Computed values

| crystal | symmetry | system | functional | result |
|---|---|---|---|---|
| Ag2 Ba2 O3 | C2/m | - | r2SCAN | formation energy from the elements -1.66 eV/atom |
| Co1 Mo1 | P4/mmm | - | HSE06 | lowest ω_opt(Γ) (< 0 if imaginary) 174.7 cm⁻¹ |
| Ga3 Mg1 Y4 | P4/mmm | - | PET-OMat-S (machine-learned potential) | Voigt–Reuss–Hill shear modulus 23.75 GPa; VRH-averaged elastic modulus E 62.52 GPa; elastic tensor component C11 110.8 GPa; elastic tensor component C12 7.75 GPa; elastic tensor component C13 52.48 GPa; elastic tensor component C33 63.63 GPa |
| MgZnO2 | R3m | at 4 GPa | r²SCAN+D4 | volume per atom 11.4 Å³/atom |
| CaAgAsO4 | I-4 | - | r2SCAN | lowest ω_opt(Γ) (< 0 if imaginary) 55.98 cm⁻¹; mean electronic dielectric constant ε_∞ 2.832; static refractive index n(0) averaged over directions 1.683 |
| Ba1 La1 N1 O1 | Cm | - | r2SCAN | lattice parameter a 6.596 Å; length of lattice vector b 3.809 Å; unit-cell parameter c 6.723 Å; ρ 6.372 g cm⁻³; mean nearest-neighbor separation 2.608 Å; average distance from Ba to its 6 nearest neighbors 2.839 Å |
| Al1 As3 Ga1 In2 Sb1 | P1 | - | PBEsol | Voigt–Reuss–Hill shear modulus 30.63 GPa; VRH-averaged elastic modulus E 78.19 GPa; max. Γ phonon freq. (computed cell) 340.2 cm⁻¹; alloy formation enthalpy from the I4̄ parent compounds In₂GaAlAs₄ and In₂GaAlSb₄ 13.78 meV per atom; Voigt-Reuss-Hill Poisson ratio ν_VRH 0.276; empirical-model Hv 4.625 GPa |
| Ag1 Al1 Se4 Zn2 | I4̄2m | - | PBEsol | lowest ω_opt(Γ) (< 0 if imaginary) 44.41 cm⁻¹ |